First-principles data

| compound | space group | functional | mean atomic volume [A^3/atom] |
|---|---|---|---|
| monoclinic MgCr2O7 | Pm | DFT-PBE | 30 |
| SrAl2 | I41/amd | DFT (r2SCAN) | 28 |